Calculated properties

Calculations on a C atom (in C4H12NSi; bonded to N and 3 C) of the adsorbed product of the step O-H* + SiH2(NHtBu)2 → O-SiH2(NHtBu)* + tBuNH2 on amorphous SiO2 surface at a coverage of 4.1 OH per nm² (coverage 0.69 × 10¹⁴ cm⁻²) with r²SCAN on r²SCAN+rVV10 geometries (remark: one small patch, and a learned potential made the glass; the surface is metastable, as it has a lower form; the product may have lower forms) yield a Q_Bader of C (ground state) of 0.35 e, a Bader charge on C in the core-hole state, including the charge of the hole of -0.73 e and a ΔN_Bader of the adsorbate (core-hole state minus ground state, overestimates charge transfer) of 0.08.